{"compound": "bare GaAs(110) surface", "system": "Si atom (bonded to N and 3 C; one of 2 alike) of intact adsorbed SiMe3(NHSiMe3), θ = 0.74 nm⁻²", "method": "r2SCAN+rVV10", "bond distance R(Si–N) [Å]": 1.83, "bond distance R(Si–C) [Å]": 1.87, "vertical distance above the highest heavy atom of the adsorbate-free surface [Å]": 2.6}
{"compound": "cubic Y2O3", "system": "N_O-Si_Y complex, C1-symmetric defect with net charge -2", "method": "RPBE at r2SCAN's lattice", "Si–N bond length at the defect [Å]": 1.723}
{"compound": "hydroxylated anatase TiO2(001), with 4.7 terminal OH per nm²", "system": "Si atom (in C7H18NSi, which has no bond to the surface; bonded to N and 3 C) of reacted trimethyl(pyrrolidino)silane (turned into C7H18NSi (with H from the slab, with no bond to the surface)), coverage 0.78 per nm²", "method": "r2SCAN+rVV10", "remark": "the real surface's full reconstruction is left out; other products may be lower", "bond distance R(Si–N) [Å]": 1.84, "distance from Si to its nearest bonded C neighbour [Å]": 1.85, "max. Si-C bond distance [Å]": 1.86, "vertical distance above the highest heavy atom of the adsorbate-free surface [Å]": 3.2}